First-principles data

PET-OMat-S (machine-learned potential) predicts that TaW2Si6 (Fmmm) has a K0 of 201 GPa.